With GGA-PBEsol, we obtain for Ca–vacancy pair on the Al sublattice in CaAl2 (space group Fd-3m) (remark: the same calculation in r2SCAN missed its lab check on diffusion in compounds) an E_m of 1.06 eV and a Q (formation plus migration), stoichiometric crystal at 300 °C of 3.69 eV. Calculations on Ir(111) with one top-layer Ir atom replaced by O (optimized geometry has O off its nominal site) with rev-vdW-DF2 yield a vertical position of O above the clean surface's outermost atoms of 1.13 Å, a shift of O from its lattice site of 2.00 Å, a shortest d(O–Ir) of 1.93 Å, a QTAIM charge of O of -0.69 e and a maximum host-atom displacement Δr_max of 0.11 Å. With GGA-PBEsol, we obtain for a 2-atom Ta cluster on α-cristobalite SiO2(101) with 4.9 F per nm² (unreacted with the surface) (remark: the same calculation in r2SCAN+rVV10 missed its lab check; an atom lies within the surface; rests on an intact structure that is metastable against reacting with the surface) an energy of the heaped or upright form less the flat-lying form of 0.94 eV. With harmonic transition-state theory on optB88-vdW//rev-vdW-DF2, we obtain for the reaction SiH3OCH3* → SiH2OCH3* + H* on Si-terminated TaSi2(10-12) (remark: the same calculation in rev-vdW-DF2 missed its lab check on barriers; the surface itself rearranges) a lg(k_rev/s⁻¹) at 300 °C, site-normalised, unit coverages of 7.2. Calculations on H2PO4⁻-promoted Si–O bond hydrolysis of the SiO2 cluster model Si(OH)F2-OSiH3 in water (explicit solvation by 3 further H2O, 1 mol dm⁻³ etchant, by an associative mechanism) with ωB97M-V/SMD//B3LYP-D4 (remark: this method missed its lab check; the change with temperature is unreliable) yield an overall free-energy barrier ΔG‡ (80 °C, largest climb from the reactants or any earlier minimum) of 46.5 kJ mol⁻¹, a log10 of the pseudo-first-order Eyring rate constant per bond in s⁻¹ at 80 °C and 1 mol/L etchant of 6.0, an overall free-energy barrier ΔG‡ (160 °C, largest climb from the reactants or any earlier minimum) of 62.3 kJ mol⁻¹ and a log10 of the pseudo-first-order Eyring rate constant per bond in s⁻¹ at 160 °C and 1 mol/L etchant of 5.4. With r2SCAN+rVV10, we obtain for the reaction Si-H + NH3 → Si-NH2 + H2 of one molecule with one Si-H bond in hydrogenated amorphous silicon carbonitride (SiCN:H) with 39% H (modelled as Si36N22C28H54) (at one 1.49 Å bond picked for a low transition state, with the attacked Si bonded to 1 H, 1 N and 2 C, and the leaving H to 1 Si) (remark: the glass is a bond-switching model) a calculated band gap E_g at Γ of the pristine host (no molecule present) of 4.08 eV, a calculated HOMO–LUMO gap of the reactant-complex cell at Γ of 4.10 eV and a calculated supercell band gap at Γ in the product state of 4.08 eV. With rev-vdW-DF2 with spin-orbit coupling, we obtain for a 4-layer stack of BN in Ab Bc Ca Ab stacking (anions in capital letters, lowest plane first, gate-doped equally from both sides, carrier distribution at 300 K, atoms not allowed to move) (remark: not checked against measurements) a fraction of carriers in layer 3 from the bottom at a hole density of 1×10¹³ cm⁻² of 0.03, a fraction of carriers in layer 4 from the bottom at a hole density of 1×10¹³ cm⁻² of 0.01, a fraction of carriers in layer 1 from the bottom at a hole density of 0.3×10¹³ cm⁻² of 0.90, a fraction of carriers in layer 2 from the bottom at a hole density of 0.3×10¹³ cm⁻² of 0.09, a fraction of carriers in layer 3 from the bottom at a hole density of 0.3×10¹³ cm⁻² of 0.01 and a fraction of carriers in layer 4 from the bottom at a hole density of 0.3×10¹³ cm⁻² of 0.00. With DFT-LDA, we obtain for lutetium-doped wurtzite AlN (50% of cation sites) (fully relaxed, single Al24Lu24N48 SQS, single domain) (remark: the same calculation in r2SCAN+rVV10 missed its lab check) a piezoelectric charge coefficient (d33) of 53.0 pm/V, a piezoelectric charge coefficient (d31) of -20.1 pm/V, a piezoelectric charge coefficient (d15) of -2.1 pm/V and a substrate-clamped piezoelectric response d33,f along c of 18.82 pm/V. Calculations on the reaction Al(CH3)3(g) → Al(CH3)2* + CH3* (dissociative adsorption; Al(CH3)2 goes to the C atom and CH3 to the Si atom) at an atom of a step's edge and the lower terrace's nearest (bare C and bare Si) on otherwise hydrogen-terminated 4H-SiC(0001) surface with steps one bilayer high (slab model with a 2.62 nm² lateral cell) with r2SCAN+rVV10 (remark: not checked against measurements) yield an energy of adsorption before reaction, with negative values for bound states of -0.45 eV and a reaction energy ΔE, separated reactants → product of -3.72 eV. With PBE0-D3(BJ) on r2SCAN+rVV10 geometries, we obtain for the reaction Hf-O + H2 → Hf-H + H-O of one molecule with one Hf-O bond in HfSiO4 in the amorphous state (attack on the Hf of one HfO7 unit, at a 1.94 Å bond selected for a low-lying TS and product, leaving O shared by 2 Hf at an angle of 122°) (remark: not checked against measurements; a learned potential made the glass; other bonds change too; the search is unsure in glasses with a metal) an energy of the unreacted molecule adjacent to the bond vs. the isolated molecule and guest-free glass of 0.34 eV. With HISS, we obtain for an O vacancy in amorphous InGaZnO4 of low density (4.75 g/cm³) (168-atom sample no. 1, Fermi level at the conduction band minimum, against ½O2) (remark: a learned potential made the glass; not checked against measurements) an E_form (q = +2, most stable site) of 3.91 eV and an E_form (q = 0, most stable site) of 2.72 eV. With harmonic transition-state theory on RPBE//rev-vdW-DF2, we obtain for the reaction COOH* → CO* + OH* on Ni/Si-terminated NiSi(010) (axes b < a < c) (remark: the saddle is mainly another motion than the bond's breaking) a log10 k_fwd (s⁻¹) at 200 °C of 8.7, a log10 k_fwd (s⁻¹) at 300 °C of 9.6, a log10 k_fwd (s⁻¹) at 400 °C of 10.2 and a lg(k_rev/s⁻¹) at 300 °C, site-normalised, unit coverages of -0.1. With scalar-relativistic ωB97M-V, we obtain for an isolated pair of neutral He and Al atoms (lowest electronic state found, spin-unrestricted) (remark: unlike r2SCAN's) a twice the total spin projection (2S_z) at 0.4 Å of 1. With GGA-PBEsol, we obtain for the Al adatom on Al-terminated L10 TiAl(001) (non-reconstructed surface, lowest-γ termination) (remark: the same calculation in r2SCAN missed its lab check on pure metals' adatoms) an activation energy for migration of 0.86 eV and a total activation energy of diffusion (E_form + E_mig), stoichiometric crystal at 300 °C of 1.52 eV. With PBEsol on HSE06 geometries, we obtain for the model's 7 N atoms bonded to two Si and one Ga in the amorphous Si3N4 in a stack of Si3N4/Al0.25Ga0.75N stack with interfaces on the polar Al0.25Ga0.75N faces (remark: atoms' shifts narrowly missed their lab check; one small model of the interface; includes this model's interface dipole) an average initial-state nitrogen 1s core-level binding energy shift with respect to the mean line position within the Al0.25Ga0.75N of -0.82 eV, a lowest initial-state contribution to the nitrogen 1s chemical shift from the mean peak position inside the Al0.25Ga0.75N of -1.02 eV and a top of the range of initial-state N 1s core-level shifts referenced to the average line inside the Al0.25Ga0.75N of -0.40 eV. Calculations on polar Pca2₁ ZrO2 with cation-site Ta and anion-site N fractions of 12.5% and 6.25% respectively (no applied stress, one SQS realization with cell contents Zr28Ta4O60N4) with HSE06 hybrid DFT (remark: not checked against measurements) yield a calculated band gap (counting any defect levels) of 4.52 eV. With r2SCAN+rVV10, we obtain for the reaction MoO2Cl2 → MoO2Cl* + Cl* at a full inhibitor layer of aniline (bound by aniline → aniline*; 1.8 per nm²) on bare Pt(111) (1.67 nm² cell) (remark: not checked against measurements; an unconfirmed saddle) an energy of the transition state with respect to the separated reactants of -1.63 eV and a ΔE_TS = E_TS(with inhibitor) − E_TS(without inhibitor), best site on each surface of -0.04 eV. With r2SCAN+rVV10, we obtain for HfO2 (polar orthorhombic Pca2₁) doped with Cr on 12.5% of the cation sublattice and charge-balanced by vacancies on 3.12% of O sites (no applied stress, one SQS realization with cell contents Hf28Cr4O62) an average QTAIM atomic charge of Cr of 1.88 e, an average QTAIM atomic charge of Hf of 2.72 e and an average QTAIM atomic charge of O of -1.35 e. Calculations on the gas-phase reaction NH2Cl → NH2 + Cl with a collision-limit estimate on CCSD(T)//PBE0-D3(BJ) (remark: not checked against measurements) yield an upper limit of log10 k∞ (k∞ in s⁻¹) at 200 °C of -10.9, an upper limit of log10 k∞ (k∞ in s⁻¹) at 300 °C of -6.1 and an upper limit of log10 k∞ (k∞ in s⁻¹) at 400 °C of -2.8. With RPBE//rev-vdW-DF2, we obtain for the reaction H2* + Cl* → HCl* + H* on Al-terminated Al3Ti(110) (remark: DFT didn't follow the whole path) an activation energy relative to the separately adsorbed reactants of 1.41 eV. With HSE06 hybrid DFT, we obtain for an O vacancy binding two H atoms in amorphous Ga-Zn-O (Ga:Zn = 1:2) (remark: a learned potential made the glass; not checked against measurements) a std. dev. of the lowest single-hop energy barrier over sites, H migration among metal sites, charge state 0 of 0.27 eV, a standard deviation across sites of the minimum single-step activation energy for 2 M–H → M–H + OH (M = metal, q = 0) of 0.35 eV and a σ over sites of the lowest single-step E_a (2 M–H → H2, q = 0) of 0.42 eV. With CCSD(T)//ωB97X-D3(BJ), we obtain for the gas-phase ion-pair dissociation e⁻ + MoCl2Br3 → MoClBr3⁺ + Cl⁻ + e⁻ (remark: not checked against measurements; some of this molecule's thresholds have a large triples correction) a 0 K thermochemical limit for the reaction of 6.80 eV. Calculations on F-43m 3C-SiC with 0.926% Al occupancy of the Si site (4.5×10²⁰ cm⁻³) (regularly spaced neutral dopants, constrained to the pristine r2SCAN cell, no SO coupling) with LAK on r2SCAN geometries (remark: the same calculation in HSE06 missed its lab check) yield a rigid-band optical mass of the undoped host at the same hole density of 0.686 m_e and an unscreened plasma frequency ħω_p (rigid-band model of the undoped host, same hole density) of 0.949 eV. With binary-encounter-Bethe (BEB) theory on Hartree-Fock orbitals with an ωB97M-V threshold, we obtain for gaseous Ga(NEt2)2 (name: bis(diethylamido)gallium) (remark: not checked against measurements) a σ_ion (total, electron impact, 50 eV) of 26.9 Å², a σ_ion (total, electron impact, 70 eV) of 28.6 Å², a σ_ion (total, electron impact, 100 eV) of 28.0 Å², a σ_ion (total, electron impact, 200 eV) of 22.5 Å², a σ_ion (total, electron impact, 500 eV) of 13.4 Å² and a σ_ion (total, electron impact, 1000 eV) of 8.21 Å².